With r2SCAN+U, we obtain for NaPuWO8Se in I-4, tetragonal a closest Se–O contact distance of 1.65 Å, a closest W–O contact distance of 1.79 Å, a closest Pu–O contact distance of 2.41 Å and a closest Na–O contact distance of 2.53 Å.